Simulation summary

When an O atom (bonded to 1 In and 2 Ga at 1.83 to 2.05 Å) in amorphous oxide of In and Ga in the atomic ratio 1:1 (defect-free, melt-quenched sample 8) is calculated with r²SCAN with semicore states (remark: such values missed their lab check; a learned potential made the glass), the ¹⁷O NMR quadrupolar coupling parameter C_Q is 4.51 MHz.

When an O atom (bonded to 1 In and 2 Ga at 1.92 to 2.04 Å) in amorphous phase of In-Ga-Zn-O with 1:4:1 cation stoichiometry (defect-free, melt-quenched sample 6) is calculated with r²SCAN with semicore states (remark: such values missed their lab check; a learned potential made the glass), the ¹⁷O NMR quadrupolar coupling parameter C_Q is 4.22 MHz.

We ran HSE06 on r²SCAN geometries on an O atom (neighbours Ga at 1.85 Å (which has 4 O), In at 2.06 Å (4 O), In at 2.10 Å (4 O); 2.82 Å from the defect) at an O vacancy with one H 3.7 Å away (charge -1; as H on metal; the missing O was bonded to 1 In and 2 Zn; the metals nearest to the vacant site are In at 1.7 Å, Zn at 1.8 Å, Zn at 1.9 Å, Zn at 2.5 Å and Zn at 3.2 Å) in reduced-density amorphous InGaZnO₄ (ρ = 5.24 g cm⁻³) (remark: such values missed their lab check; a learned potential made the glass; metals trap two of the electrons, and in HSE06 such forms are almost never as stable as charge +1) and found that its ¹⁷O NMR quadrupolar coupling parameter C_Q is 4.50 MHz and its ηQ is 0.23.

We ran r2SCAN meta-GGA on an O atom (bonded to 2 Ga and 1 Zn; 3.14 Å from the defect) at an O vacancy holding one H (charge -1; as H on metal; the missing O was bonded to 2 Ga and 1 Zn; nearest metals Ga at 1.7 Å, Zn at 2.0 Å, Ga at 2.5 Å, Zn at 3.0 Å and Ga at 3.1 Å) in amorphous oxide of Ga and Zn in the atomic ratio 2:1 (remark: such values missed their lab check; a learned potential made the glass; metals trap two of the electrons) and found that its ¹⁷O NMR quadrupolar coupling parameter C_Q is 5.43 MHz and its ηQ is 0.72.

We ran LAK on r²SCAN geometries on an O atom (bonded to 1 Ga and 2 Zn; 3.58 Å from the defect) at an O vacancy (charge 0; the missing O was bonded to 2 Ga and 1 Zn; nearest metals Ga at 1.7 Å, Zn at 1.9 Å, Ga at 2.9 Å, Ga at 3.0 Å and Ga at 3.6 Å) in amorphous oxide of Ga and Zn in the atomic ratio 1:1 (remark: such values missed their lab check; a learned potential made the glass; includes a lasting rearrangement of the glass) and found that its ¹⁷O NMR quadrupolar coupling parameter C_Q is 4.76 MHz.

We ran LAK on r²SCAN geometries on an O atom (bonded to 2 In and 1 Ga at 1.85 to 2.16 Å) in amorphous phase of In-Ga-Zn-O with 4:1:1 cation stoichiometry (defect-free, melt-quenched sample 6) (remark: such values missed their lab check; a learned potential made the glass) and found that its ¹⁷O NMR quadrupolar coupling parameter C_Q is 4.61 MHz.

We ran r²SCAN with semicore states on an O atom (bonded to 3 In and 1 Zn at 2.09 to 2.21 Å) in amorphous oxide of In and Zn in the atomic ratio 1:3 (defect-free, melt-quenched sample 7) (remark: such values missed their lab check; a learned potential made the glass) and found that its ¹⁷O NMR quadrupolar coupling parameter C_Q is 2.75 MHz.

We ran LAK on r²SCAN geometries on an O atom (bonded to 2 In and 2 Zn; 3.14 Å from the defect) at an O vacancy holding one H (charge +1; as H on metal; the missing O was bonded to 2 In and 2 Zn; nearest metals Zn at 1.9 Å, Zn at 2.0 Å, In at 2.2 Å, In at 2.4 Å and Ga at 3.3 Å) in amorphous phase of In-Ga-Zn-O with 5:1:3 cation stoichiometry (remark: such values missed their lab check; a learned potential made the glass) and found that its ¹⁷O NMR quadrupolar coupling parameter C_Q is 2.37 MHz.

We ran HSE06 on r²SCAN geometries on an O atom (bonded to 1 In and 3 Zn; 3.45 Å from the defect) at an O vacancy (charge +2; the missing O was bonded to 3 Zn; nearest metals Zn at 2.1 Å, Zn at 2.2 Å, Zn at 2.8 Å, Zn at 2.8 Å and Zn at 3.2 Å) in amorphous oxide of In and Zn in the atomic ratio 1:2 (remark: such values missed their lab check; a learned potential made the glass; the sign means little, as η is near 1) and found that its ¹⁷O NMR quadrupolar coupling parameter C_Q is -1.56 MHz.

We ran HSE06 on r²SCAN geometries on an O atom (neighbours Zn at 1.90 Å (which has 4 O), Zn at 1.97 Å (4 O), Zn at 2.01 Å (4 O), In at 2.07 Å (5 O); 2.3 Å from the defect) at an O vacancy (charge +2; the missing O was bonded to 2 In and 2 Zn; nearest metals In at 2.2 Å, Zn at 2.3 Å, Zn at 2.5 Å, In at 2.7 Å and Zn at 2.9 Å) in amorphous oxide of In and Zn in the atomic ratio 1:1 (remark: such values missed their lab check; a learned potential made the glass; includes a lasting rearrangement of the glass; the sign means little, as η is near 1) and found that its ¹⁷O NMR quadrupolar coupling parameter C_Q is 1.50 MHz and its ηQ is 0.76.

We ran LAK on r²SCAN geometries on an O atom (bonded to 3 Ga; 2.59 Å from the defect) at an O vacancy with one H 3.4 Å away (charge +1; as H on metal; the missing O was bonded to 1 In and 3 Ga; the metals nearest to the vacant site are Ga at 1.8 Å, Ga at 2.0 Å, Ga at 2.2 Å, In at 2.7 Å and Ga at 3.3 Å) in amorphous In-Ga oxide (In:Ga = 1:2) (remark: such values missed their lab check; a learned potential made the glass; the sign means little, as η is near 1) and found that its ¹⁷O NMR quadrupolar coupling parameter C_Q is -4.03 MHz.

We ran HSE06 on r²SCAN geometries on an O atom (bonded to 3 Ga; 3.11 Å from the defect) at an O vacancy holding one H (charge +1; as H on metal; the missing O was bonded to 3 Ga; nearest metals Ga at 1.6 Å, Ga at 2.8 Å, Ga at 3.0 Å, Ga at 3.1 Å and Ga at 3.3 Å) in Ga₂O₃ in the amorphous state (remark: such values missed their lab check; a learned potential made the glass) and found that its ¹⁷O NMR quadrupolar coupling parameter C_Q is 6.20 MHz.

When an O atom (bonded to 3 Zn; 3.31 Å from the defect) at an O vacancy with one H 3.6 Å away (charge -1; as H on metal; the missing O was bonded to 1 In, 2 Ga and 1 Zn; the metals nearest to the vacant site are Ga at 1.3 Å, In at 1.7 Å, Zn at 2.7 Å, Ga at 3.1 Å and Zn at 3.3 Å) in amorphous phase of In-Ga-Zn-O with 2:1:3 cation stoichiometry is calculated with HSE06 on r²SCAN geometries (remark: such values missed their lab check; a learned potential made the glass; metals trap two of the electrons, and in HSE06 such forms are almost never as stable as charge +1; the sign means little, as η is near 1), the ¹⁷O NMR quadrupolar coupling parameter C_Q is 2.28 MHz.

When an O atom (bonded to 3 In and 1 Ga; 3.88 Å from the defect) at interstitial H (charge -1; as a hydroxyl; nearest metals Ga at 2.7 Å, Ga at 2.7 Å, In at 2.8 Å, In at 2.8 Å and Ga at 3.2 Å) in amorphous oxide of In and Ga in the atomic ratio 3:1 is calculated with LAK on r²SCAN geometries (remark: such values missed their lab check; a learned potential made the glass; metals trap two of the electrons, and in HSE06 such forms are almost never as stable as charge +1; includes a lasting rearrangement of the glass), the ¹⁷O NMR quadrupolar coupling parameter C_Q is 2.33 MHz.

We ran HSE06 on r²SCAN geometries on an O atom (of a hydroxyl; neighbours In at 2.12 Å (which has 6 O), In at 2.12 Å (6 O); H at 0.966 Å; 0.97 Å from the defect) at interstitial H (charge +1; as a hydroxyl; nearest metals In at 2.5 Å, In at 2.5 Å, Ga at 2.5 Å, Ga at 2.5 Å and In at 2.9 Å) in amorphous In-Ga-Zn oxide (In:Ga:Zn = 2:1:1) (remark: such values missed their lab check; a learned potential made the glass) and found that its ¹⁷O NMR quadrupolar coupling parameter C_Q is -6.28 MHz and its ηQ is 0.15.

We ran LAK on r²SCAN geometries on an O atom (bonded to 3 Ga at 1.86 to 1.91 Å) in amorphous oxide of In and Ga in the atomic ratio 1:5 (defect-free, melt-quenched sample 6) (remark: such values missed their lab check; a learned potential made the glass) and found that its ¹⁷O NMR quadrupolar coupling parameter C_Q is 6.84 MHz.

When an O atom (bonded to 3 Ga at 1.83 to 1.98 Å) in amorphous oxide of Ga and Zn in the atomic ratio 5:1 (defect-free, melt-quenched sample 6) is calculated with LAK on r²SCAN geometries (remark: such values missed their lab check; a learned potential made the glass), the ¹⁷O NMR quadrupolar coupling parameter C_Q is 4.46 MHz.

When an O atom (bonded to 4 In; 2.95 Å from the defect) at interstitial H (charge -1; as H on metal; nearest metals In at 1.9 Å, In at 1.9 Å, In at 2.8 Å, Ga at 3.0 Å and Ga at 3.1 Å) in amorphous In-Ga-Zn oxide (In:Ga:Zn = 2:3:1) is calculated with HSE06 on r²SCAN geometries (remark: such values missed their lab check; a learned potential made the glass; usually not the lowest form at this charge; includes a lasting rearrangement of the glass), the ¹⁷O NMR quadrupolar coupling parameter C_Q is 4.44 MHz.

We ran LAK on r²SCAN geometries on an O atom (bonded to 2 In and 1 Ga at 1.83 to 2.20 Å) in amorphous phase of In-Ga-Zn-O with 3:2:1 cation stoichiometry (defect-free, melt-quenched sample 8) (remark: such values missed their lab check; a learned potential made the glass) and found that its ¹⁷O NMR quadrupolar coupling parameter C_Q is 4.18 MHz.

When an O atom (bonded to 2 In and 1 Zn at 1.91 to 2.13 Å) in amorphous In-Zn oxide (In:Zn = 1:5) (defect-free, quenched sample 5) is calculated with r²SCAN with semicore states (remark: such values missed their lab check; a learned potential made the glass), the ¹⁷O NMR quadrupolar coupling parameter C_Q is 4.36 MHz.

When an O atom (bonded to 1 In, 2 Ga and 1 Zn; 3.41 Å from the defect) at interstitial H (charge +1; as a hydroxyl; nearest metals Ga at 2.4 Å, Zn at 2.6 Å, Ga at 2.7 Å, Ga at 2.9 Å and Zn at 3.0 Å) in amorphous phase of In-Ga-Zn-O with 1:3:2 cation stoichiometry is calculated with r2SCAN meta-GGA (remark: such values missed their lab check; a learned potential made the glass), the ¹⁷O NMR quadrupolar coupling parameter C_Q is 3.03 MHz and the ηQ is 0.88.

We ran LAK on r²SCAN geometries on an O atom (bonded to 1 In, 1 Ga and 1 Zn; 2.78 Å from the defect) at an O vacancy holding two H (charge 0; as two H on metals; the missing O was bonded to 4 In; nearest metals In at 2.1 Å, In at 2.2 Å, In at 2.5 Å, In at 2.5 Å and Ga at 3.6 Å) in amorphous phase of In-Ga-Zn-O with 3:1:2 cation stoichiometry (remark: such values missed their lab check; a learned potential made the glass) and found that its ¹⁷O NMR quadrupolar coupling parameter C_Q is 4.45 MHz.

When an O atom (bonded to 2 In and 1 Ga; 3.58 Å from the defect) at an O vacancy (charge +2; the missing O was bonded to 2 In and 1 Ga; nearest metals Ga at 2.0 Å, In at 2.3 Å, In at 2.6 Å, Ga at 2.9 Å and Ga at 3.7 Å) in amorphous oxide of In and Ga in the atomic ratio 2:1 is calculated with HSE06 on r²SCAN geometries (remark: such values missed their lab check; a learned potential made the glass), the ¹⁷O NMR quadrupolar coupling parameter C_Q is 4.13 MHz.

We ran LAK on r²SCAN geometries on an O atom (bonded to 4 Zn; 3.48 Å from the defect) at interstitial H (charge +1; as a hydroxyl; nearest metals Zn at 2.5 Å, Zn at 2.5 Å, Zn at 2.6 Å, Zn at 2.8 Å and Zn at 2.9 Å) in amorphous oxide of Ga and Zn in the atomic ratio 1:5 (remark: such values missed their lab check; a learned potential made the glass; includes a lasting rearrangement of the glass) and found that its ¹⁷O NMR quadrupolar coupling parameter C_Q is 2.02 MHz.